Q: What does vdW-DF-cx give for the (100) surface of ZrGa3 in I4/mmm (5.8 Å film)?
A: The density of states within about 0.2 eV of the Fermi level is 0.649 states/eV per atom.